Computed values

MACE-MPA-0 (machine-learned potential) run on LiAlTaP3 [Ama2], +3% shear strain between [001] and [010] finished: strain energy per atom = 0.716 meV/atom, shear stress component = 0.379 GPa
PET-OMat-S+D3(BJ) (machine-learned potential) run on Lu2MnS4 [Fd-3m], +1% uniaxial strain along [110] finished: strain energy per atom = 0.481 meV/atom, uniaxial stress (tension positive) = 0.684 GPa
PET-OMat-S (machine-learned potential) run on CoNiF4 [Cmmm], +3.6% shear strain between [001] and [010] finished: strain energy per atom = 2.000 meV/atom, shear stress component = 1.493 GPa
PET-OMat-S (machine-learned potential) run on NaFeO2 [C2/m], -2% uniaxial strain along [001] (remark: doubtful) finished: strain energy per atom = 2.445 meV/atom, uniaxial stress (tension positive) = -3.663 GPa